Computed values

KGeF2Cl (space group P21/m)
functional: SevenNet-0+D3(BJ) (machine-learned potential)
shear modulus (Hill average): 6.95 GPa
Young's modulus (Hill average): 17.96 GPa
Poisson's ratio (Hill average): 0.292
longitudinal speed of sound in a polycrystal: 2.884 km/s
transverse speed of sound in a polycrystal: 1.564 km/s
elastic Debye temperature: 186.4 K

Cd₃STe₂ (010) surface (space group Imm2, #44), t_film = 13.3 Å
functional: PET-OMat-S+D3(BJ) (machine-learned potential)
surface energy: 0.36 J/m2

Ir₂PtRh₉ (space group P4/mmm, #123), neutral interstitial hydrogen (Hᵢ), 48-atom host supercell
functional: DFT (r2SCAN)
largest shift of a host atom: 0.051 Å

Ba2CaAu (space group P4mm)
functional: WC
density of states within about 0.4 eV of the Fermi level: 0.931 states/eV per atom

NpS (110) surface (space group Fm3̄m, #225), t_film = 9.6 Å
functional: DFT (LDA)
net moment: 1.99 μB/atom

TaIrSi (space group Pnma), Ag substituting for Ta, 25% Ag
functional: OFR2
density of states within about 0.4 eV of the Fermi level: 0.523 states/eV per atom

Pt₄Sb₄Zr₃ (space group I4̄2m, #121), neutral zirconium-site vacancy (V_Zr) (site 2 of 2), 33-atom host supercell
functional: DFT (r2SCAN)
mean outward shift of the defect site's first shell of neighbours: 0.076 Å
largest shift of a host atom: 0.117 Å

Zr3TiSe2Te6 (space group P2/m)
functional: rev-vdW-DF2
density of states within about 0.4 eV of the Fermi level: 0.379 states/eV per atom

Fe₂Na₂OSe₂ (100) surface (space group I4/mmm, #139), t_film = 4.0 Å
functional: DFT (PBEsol)
surface energy: 0.54 J/m2

CaO₄Y₂ (space group Cmcm, #63)
functional: SevenNet-0 (machine-learned potential)
shear modulus (Hill average): 38.02 GPa
Young's modulus (Hill average): 102.2 GPa
Poisson's ratio (Hill average): 0.344
longitudinal speed of sound in a polycrystal: 5.898 km/s
transverse speed of sound in a polycrystal: 2.873 km/s
elastic Debye temperature: 393.9 K

MnZnF4 (space group P21/c), (010) surface, 7.2 Å film
functional: hybrid DFT (HSE06)
remark: not the ground state
ionization energy: 7.88 eV

AsLiSSe (010) surface (space group Cm, #8), t_film = 5.3 Å
functional: PET-OMat-S+D3(BJ) (machine-learned potential)
surface energy: 0.37 J/m2

Se₈TaW₃ (space group Pmm2, #25)
functional: rev-vdW-DF2
density of states within about 0.4 eV of the Fermi level: 0.311 states/eV per atom

BaBi₂F₁₂ (space group P1̄, #2), neutral fluorine-site vacancy (V_F) (site 3 of 6), 30-atom host supercell
functional: SCAN0
computed widest gap near the Fermi level: 3.719 eV
computed gap between filled and empty levels: 2.845 eV
net spin moment of the cell: 1 μB
largest spin moment on one atom: 0.269 μB

Y2CuO4 (space group Cmce), (110) surface, 7.4 Å film
functional: hybrid DFT (HSE06)
remark: doubtful: it includes the strain energy of another functional's geometry
surface energy: 1.57 J/m2

dolerophanite (Cu₂O₅S), phosphorus on the oxygen site (P_O) (site 3 of 4), substituted fraction x = 1/20
functional: CAM-B3LYP
computed widest gap near the Fermi level: 4.930 eV
computed gap between filled and empty levels: 4.930 eV
net spin moment of the cell: 5 μB
largest spin moment on one atom: 0.778 μB

Ba₅Cd₄Pd₄Sr (space group C2/m, #12)
functional: DFT (PBEsol)
remark: doubtful: it relaxed to a cell whose proportions differ from the given one's by over 8%
energy of mixing from Ba3Pd2Cd2 and Sr3Pd2Cd2 in the Immm structure: 3.140 meV/atom

Hf₃N₈Zr₅ (space group P3m1, #156)
functional: DFT (PBEsol)
density of states within about 0.4 eV of the Fermi level: 0.259 states/eV per atom
shear modulus (Hill average): 164.3 GPa
Young's modulus (Hill average): 409.8 GPa
elastic constant C11: 520.5 GPa
elastic constant C12: 150.6 GPa
elastic constant C13: 132.6 GPa

Ag₂Au₃Ba₃ (010) surface (space group Cmcm, #63), t_film = 11.6 Å
functional: HSE03
density of states within about 0.2 eV of the Fermi level: 0.435 states/eV per atom

RhRu₃Si₄Y₂ (space group P4̄m2, #115), neutral rhodium-on-ruthenium antisite defect (Rh_Ru) (site 3 of 3), 30-atom simulation cell, with respect to the elemental phases
functional: PET-MAD-S 1.6 (machine-learned potential)
defect formation energy: -0.51 eV

AgBiF₄ (space group I4₁md, #109)
functional: DFT (PBEsol)
mean electron mass: 2.07 m_e

CoK₂Pd₂S₄ (110) surface (space group Fmmm, #69), t_film = 7.9 Å
functional: HISS
net moment: 0.26 μB/atom

Al₃Ba₂H₃RaSi₃ (space group R3, #146)
functional: SCAN0
computed band gap: 1.99 eV

Cd₃O₈Zn₅ (space group Pm, #6)
functional: AM05
volume: 13.3 Å³/atom